DFT results

GGA-PBE run on Hf (P6/mmm) finished: DOS within ~0.2 eV of E_F = 0.796 states/eV per atom